DFT results

Calculations on the (110) tetragonal IrNi3 surface (P4/mmm) (slab thickness = 9.2 Å) with r2SCAN yield a work function Φ of 5.1 eV.
With LDA, we obtain for a sheet of monoclinic MnS4Sn (P2/m) (1L nanosheet) a work function Φ of 6.5 eV.
With r2SCAN, we obtain for the (010) orthorhombic Ge6Mo2W surface (Immm) (slab thickness = 16.4 Å) a work function Φ of 4.5 eV.
Calculations on the (001) orthorhombic Al6CuRh5 surface (Immm) (slab thickness = 12.8 Å) with HSE06 yield a work function Φ of 4.8 eV.
With MS-B86bl, we obtain for a sheet of ZrSnTe2S2 a work function Φ of 5.3 eV.
Calculations on the (110) tetragonal Al5CuIrNi3 surface (P4mm) (slab thickness = 6.2 Å) with PBEsol yield a work function Φ of 4.8 eV.
Calculations on the (11-20) rhombohedral AuBa2Si surface (R3m) (slab thickness = 4.4 Å) with HSE06 yield a work function Φ of 2.4 eV.
Calculations on the (101) tetragonal AlFe2 surface (I4/mmm) (slab thickness = 13.6 Å) with HISS yield a work function Φ of 3.7 eV.
Calculations on the (110) half-Heusler HfRuSb surface (slab thickness = 8.8 Å) with TM yield a work function Φ of 4.0 eV.
With HSE06, we obtain for a Cl-on-Se substitution (Cl_{Se}) (next to 2 Hf and 1 Te) in a sheet of HfSe4Te (1 in every 24 substituted) a work function Φ of 4.7 eV.
With HSE06, we obtain for the (001) surface of Au8ZnAl2 (P-1) (19.8 Å film) (remark: doubtful: the cells may differ in a second way, such as a distortion that only some of them made, so their differences needn't come from the stated change) a work function Φ of 4.9 eV.
With LDA, we obtain for the (001) orthorhombic RhSiTa surface (Pnma) (slab thickness = 10.9 Å) a work function Φ of 4.5 eV.
With r2SCAN, we obtain for the (101) tetragonal FeTa4Zn surface (P4/mcc) (slab thickness = 5.8 Å) a work function Φ of 4.4 eV.
Calculations on the neutral Zr vacancy (V_{Zr}) in a sheet of Te3Zr (calculated in a cell of 32 atoms) with r2SCAN (remark: doubtful) yield a work function Φ of 5.1 eV.
With rev-vdW-DF2, we obtain for a (001) film of MgRhZn (thickness t ≈ 14 Å (ordered-cell indices)) a work function Φ of 3.9 eV.
With vdW-DF2, we obtain for the (110) surface of Sc5Co4Pd (P4/mmm) (4.3 Å film) a work function Φ of 2.8 eV.
With PBEsol, we obtain for the (001) surface of ScZr8 (I4/mmm) (4.4 Å film) a work function Φ of 3.9 eV.
Calculations on the (10-10) 211 MAX phase AlCTa2 surface (slab thickness = 13.3 Å) with r2SCAN yield a work function Φ of 4.2 eV.
Calculations on the (010) monoclinic C3La2Mo2 surface (C2/m) (slab thickness = 5.1 Å) with PBEsol yield a work function Φ of 2.9 eV.
With HSE06, we obtain for the (100) tetragonal InRh2Zr2 surface (P4/mbm) (slab thickness = 11.2 Å) a work function Φ of 3.5 eV.
Calculations on the (110) orthorhombic CaCuO2 surface (Cmmm) (slab thickness = 13.5 Å) with PBEsol yield a work function Φ of 5.8 eV.
Calculations on the (100) tetragonal Pd8W surface (I4/mmm) (slab thickness = 8.2 Å) with PBEsol yield a work function Φ of 5.0 eV.
Calculations on the (11-20) surface of SrIn2N2 (P63/mmc) (5.2 Å film) with r2SCAN yield a work function Φ of 3.3 eV.
Calculations on the (101) tetragonal BiGa2Sn2 surface (I4/mmm) (slab thickness = 3.8 Å) with r2SCAN yield a work function Φ of 4.3 eV.